Calculated properties

Calculations on Ti replacing Li in ferroelectric LiNbO3 (with the pure elements as reservoirs) with rev-vdW-DF2 with HSE06 band edges (remark: not checked against measurements) yield a formation energy with Fermi level in mid gap of -4.23 eV and a most stable charge with Fermi level in mid gap of 3 e.

Calculations on Ge on Sn's site in Zn2SnO4 (P4122) (with the pure elements as reservoirs) with r²SCAN with HSE06 band edges (remark: not checked against measurements) yield a formation energy with Fermi level in mid gap of 0.06 eV and a most stable charge with Fermi level in mid gap of 0.00 e.